Calculated properties

Crystal & Space group & Case & Theory & Remark & Result \\
\hline
Na2ZnSnTe4 & I-4 & - & HSE06 hybrid DFT & - & theoretical band gap E_g 2.02 eV \\
ScGa2AlN4 & P-42m & -0.8% biaxial strain parallel to (100) & HSE06 hybrid DFT & - & theoretical band gap E_g 3.85 eV \\
ZnGa2S2Te2 & C2 & - & DFT-LDA & - & theoretical lowest direct bandgap 0.859 eV \\
KLi5Bi2 & P3m1 & - & r2SCAN meta-GGA & without LO-TO splitting & highest Γ-point phonon frequency 422 cm-1 \\
Li2MgZnAs2 & P-4m2 & - & DFT-LDA & doubtful & m_e* 0.15 m0 \\
Ag2CuAsO4 & P1 & - & GAM & - & theoretical band gap E_g 0.22 eV \\
PdZn7 & Fm-3m & - & DFT (PBEsol) & - & cell volume per atom 13.7 A^3/atom \\
BaSrAl3GaO8 & P3 & - & DFT (PBEsol) & - & static dielectric constant 14.9 \\
TaCrSiC3 & P3m1 & - & r2SCAN meta-GGA & - & DOS within ~0.2 eV of E_F 0.348 states/eV per atom; spin polarisation near the Fermi level -36.11 %; highest spin moment of any atom 2.023 μB \\
La2AgSi & Fm-3m & - & DFT-LDA & without LO-TO splitting & highest Γ-point phonon frequency 194 cm-1 \\
AgScSnS4 & Imma & - & DFT-LDA & - & cell volume per atom 21.1 A^3/atom \\
FeNi3 & I4/mmm & - & DFT (PBEsol) & without LO-TO splitting & highest Γ-point phonon frequency 282 cm-1 \\
In2AlP2As & Cm & pressurized to 1.5 GPa & HSE06 hybrid DFT & without LO-TO splitting & highest Γ-point phonon frequency 420 cm-1 \\
Ti2CSi & Imm2 & - & DFT (PBEsol) & doubtful: the cells may differ in a second way, such as a distortion that only some of them made, so their differences needn't come from the stated change & DOS within ~0.2 eV of E_F 0.888 states/eV per atom; mean Fermi velocity ⟨v_F⟩ 2.082 10⁵ m/s; free-carrier plasma energy averaged over all directions 3.402 eV; direction-averaged ρλ 10.90 10⁻¹⁶ Ω m² \\
TiMoPt6 & P4/mmm & - & BLYP & - & net spin moment 0.22 μB/atom \\
ZrNiCuSi2 & I-4m2 & - & r2SCAN meta-GGA & - & a-axis lattice constant 3.739 angstrom; unit-cell edge length c 9.913 angstrom; crystal density 6.461 g/cm³; ⟨d_NN⟩ 2.409 angstrom; d_min(Si–first shell) 2.290 angstrom; longest Si–neighbour distance in the first coordination sphere 2.311 angstrom \\